Compound & Space group & Case & Functional & Remark & Surface energy [J m⁻²] \\
\hline
(11$\bar{2}$0) rhombohedral Zn$_{5}$S$_{3}$Se$_{2}$ surface & R3m & 3.9 Å film & PET-MAD-S 1.6 (machine-learned potential) & - & 0.39 \\
(0 0 1) rock-salt zinc monoxide surface & Fm$\bar{3}$m & 10.8 Å film & GGA-PBE & - & 0.60 \\
(0 0 1) orthorhombic TiHf$_{2}$C$_{3}$ surface & Immm & 4.8 Å film & r²SCAN & doubtful: it includes the strain energy of another functional's geometry & 3.95 \\
In2AlP2Sb & I4mm & (100) surface, 5.6 Å film & SevenNet-0 (machine-learned potential) & - & 0.35 \\
(11$\bar{2}$0) trigonal NiRu$_{2}$ surface & P$\bar{3}$m1 & 3.9 Å film & GGA-PBE & doubtful: it includes the strain energy of another functional's geometry & 2.50 \\
(1 1 1) L12 Pt$_{3}$Ag surface & - & 4.5 Å film & EAM (force field) & - & 1.85 \\
(1 0 0) orthorhombic FeTeS surface & Pmn2$_{1}$ & 5.4 Å film & GGA-PBEsol & doubtful & 1.21 \\
(11$\bar{2}$0) trigonal AlGaB$_{2}$N$_{4}$ surface & P3m1 & 4.3 Å film & AM05 & doubtful: it includes the strain energy of another functional's geometry & 1.48 \\
SnSi2CGe2 & Imm2 & (010) surface, 7.7 Å film & vdW-DF-cx & doubtful: it includes the strain energy of another functional's geometry & 1.11 \\
(11$\bar{2}$0) rhombohedral InCdScO$_{4}$ surface & R3m & 8.5 Å film & LDA & - & 1.21 \\
PdSe2 & Pa-3 & (010) surface, 9.4 Å film & PET-OMat-S (machine-learned potential) & - & 0.20 \\
(1 1 0) tetragonal V$_{2}$CN surface & P4/mmm & 4.1 Å film & LDA & - & 1.73 \\